DFT results

rutile HfO2, biaxial ε∥ = +1%, (001) plane by HSEsol => calculated band gap 5.40 eV; vs experiment: unstrained HfO2 (amorphous): band gap = 5.7 eV (electron energy loss spectroscopy)
ordered Hf0.5Zr0.5O2 (No. 113) by DD-RSH-CAM => calculated band gap 6.63 eV
MoO2Cl2 (Pmc21) by rVV10 => calculated band gap 2.01 eV
L12 Ni3Ga by mBEEF => calculated band gap 0.00 eV; vs experiment: band gap = 0 eV (Cu3Au type, a metal, no gap)
SnGe3Si6 (I-4m2), -2% uniaxial strain along [110] by PBE0 => calculated band gap 1.31 eV
2H-YCuO2 (P63/mmc), at 2.5 GPa by PBE0 => calculated band gap 4.87 eV; vs experiment: YCuO2 (phase not stated) at ambient pressure: optical gap = 3.5 eV
SnGe4Se4Te (No. 160), biaxial ε∥ = +0.75%, (0001) plane by DFT-LDA => calculated band gap 0.29 eV
Hf2SSe2Te (P3m1) by HSEsol => calculated band gap 0.00 eV